Compound	System	Theory	Result
pre-reactive complex for gas-phase ligand exchange between Ta(CH3)3Cl2 and AlCl3 to form Ta(CH3)2Cl3 and Al(CH3)Cl2	total electron spin 0	ωB97X-D3(BJ)	interatomic distance R(Ta-C) for the bond cleaved during the reaction 2.15 angstrom; MBO(Ta–C) for the bond broken during the reaction 1.17; interatomic distance R(Al-Cl) for the bond cleaved during the reaction 2.18 angstrom; MBO(Al–Cl) for the bond broken during the reaction 0.88; separation of the tantalum and chlorine atoms between which the reaction forms a bond 2.80 angstrom; Mayer bond index of the Ta-Cl bond that the reaction creates 0.35
the gas-phase protolysis Ta(CH3)2Cl2F + HF → Ta(CH3)Cl2F2 + CH4	-	ωB97X-D3(BJ)	distance between the Ta and C atoms of the reacting bond in the first reactant 2.13 angstrom; BO_Mayer(Ta–C) of the reacting bond in reactant 1 1.10; Ta partial charge in the first reactant (Hirshfeld scheme) 0.71 e; reacting H-F bond distance in reactant 2 0.93 angstrom; Mayer bond order of the reacting H-F bond in the second reactant 0.97